Calculated properties

compound, symmetry, case, theory, remark, hole mass (harmonic mean over directions) [m_e]
orthorhombic Zn₂Hg₂CdS₅, #44, +1.5% biaxial strain in the (010) plane, mBJ, -, 0.491
monoclinic SiGeN₂O, #4, +2% biaxial strain in the (100) plane, PBE, doubtful, 5.008